First-principles data

MS0 run on WRu3 (P6_3/mmc, no. 194) finished: density of states within about 0.2 eV of the Fermi level = 1.012 states/eV per atom
LDA run on RhPdZnAl (P4mm, no. 99) finished: lowest optical phonon at the zone centre (negative if imaginary) = 128.8 cm⁻¹